- orthorhombic Cs2BeVS4 in Fddd, No. 70: r2SCAN+rVV10 magnetisation 0.051 T, spin polarisation at Fermi level 100 %
- Sr2InRhO6 in Fm-3m: r2SCAN meta-GGA magnetisation 0.18 T, spin polarisation at Fermi level -100 %
- cubic AgCu3Mn4O12 in Im-3, No. 204: r2SCAN+U magnetisation 0.50 T, spin polarisation at Fermi level 87 %
- monoclinic C12H16Cl2CuN4O4 in P2_1/c, No. 14: r2SCAN+rVV10 magnetisation 0.030 T